DFT (r2SCAN) run on BaMg₃Ga₂ [#71] finished: E_f = -0.31 eV atom⁻¹
DFT (r2SCAN) run on Hf₂Ni₂Ga [#65] finished: Ga 4p electron count per atom (filled states) = 2.5, occupied Ga 4p band center relative to the Fermi level = -2.84 eV
DFT (r2SCAN) run on Y4AgAl3 [P4/mmm] finished: plasma energy = 2.86 eV, root mean square (RMS) electron velocity on the Fermi surface = 3.68 ×10⁵ m/s, ρ_0λ product = 24.9 ×10⁻¹⁶ Ω m², plasma frequency along the direction where it is lowest = 2.50 eV, maximum plasma energy ħω_p = 3.03 eV, product of resistivity and electron mean free path along the most favourable axis = 21.0 ×10⁻¹⁶ Ω m²
DFT (r2SCAN) run on MnNiRuAl [F-43m] finished: Mn 3d electron count per atom (filled states) = 5.6, occupied Mn 3d band center relative to the Fermi level = -2.56 eV, Ni 3d electron count per atom (filled states) = 8.8, occupied Ni 3d band center relative to the Fermi level = -2.24 eV, Ru 4d electron count per atom (filled states) = 7.7, occupied Ru 4d band center relative to the Fermi level = -2.45 eV